Calculated properties

According to DFT-r2SCAN, orthorhombic gadolinium orthoaluminate (at 300 K) has a lattice heat conductivity of 9.9 W/mK, a κ$_{L}$ (isotopically pure) of 9.9 W/mK, a κ$_{lat}$ (grain size 100 nm) of 5.7 W/mK, a phonon thermal diffusivity of 3.4 mm²/s, an isochoric heat capacity Cv of 2.94 MJ/(m³ K) and a heat-capacity-weighted anharmonic linewidth (% of frequency) of 1.8.

According to DFT-r2SCAN, B2 Hf1 O6 Sr1 (R$\bar{3}$) (at 600 K) has a lattice thermal conductivity (κ$_{l}$) along [100] of 3.0 W/mK, a b-direction phonon thermal conductivity k$_{ph}$ of 3.0 W/mK and a lattice thermal conductivity along the c axis of 1.8 W/mK.

At the r2SCAN+U level, Bi1 Co1 O6 Te1 (P$\bar{3}$1c) (at 600 K) shows a lattice thermal conductivity (κ$_{l}$) along [100] of 4.6 W/mK, a b-direction phonon thermal conductivity k$_{ph}$ of 4.6 W/mK and a lattice thermal conductivity along the c axis of 3.2 W/mK.

According to r2SCAN+rVV10, rubidium calcium bromide (Rb$_{4}$CaBr$_{6}$) (R$\bar{3}$c) (at 300 K) has a lattice heat conductivity of 0.38 W/mK, a κ$_{L}$ (isotopically pure) of 0.38 W/mK, a κ$_{lat}$ (grain size 100 nm) of 0.35 W/mK, a phonon thermal diffusivity of 0.34 mm²/s, an isochoric heat capacity Cv of 1.11 MJ/(m³ K) and a heat-capacity-weighted anharmonic linewidth (% of frequency) of 5.4.

According to r2SCAN+rVV10, Ba3 S1 Se2 (P$\bar{3}$m1) (at 300 K) has a lattice heat conductivity of 5.5 W/mK, a κ$_{L}$ (isotopically pure) of 5.6 W/mK, a κ$_{lat}$ (grain size 100 nm) of 3.7 W/mK, a phonon thermal diffusivity of 4.8 mm²/s, an isochoric heat capacity Cv of 1.16 MJ/(m³ K) and a heat-capacity-weighted anharmonic linewidth (% of frequency) of 1.4.

At the r2SCAN+rVV10 level, Cd1 In1 P1 S1 (R3m) (at 300 K) shows a lattice thermal conductivity (κ$_{l}$) along [100] of 18 W/mK, a b-direction phonon thermal conductivity k$_{ph}$ of 18 W/mK and a lattice thermal conductivity along the c axis of 16 W/mK.

According to DFT-r2SCAN, ZnAl10O16 (R3m) (at 600 K) has a lattice thermal conductivity (κ$_{l}$) along [100] of 10 W/mK, a b-direction phonon thermal conductivity k$_{ph}$ of 10 W/mK and a lattice thermal conductivity along the c axis of 9.4 W/mK.

At the DFT-r2SCAN level, gadolinium tungsten oxide (Gd$_{2}$W$_{2}$O$_{9}$) (P$\bar{1}$) (at 600 K) shows a lattice heat conductivity of 1.6 W/mK, a κ$_{L}$ (isotopically pure) of 1.6 W/mK, a κ$_{lat}$ (grain size 100 nm) of 1.5 W/mK, a phonon thermal diffusivity of 0.53 mm²/s, an isochoric heat capacity Cv of 3.01 MJ/(m³ K) and a heat-capacity-weighted anharmonic linewidth (% of frequency) of 5.8.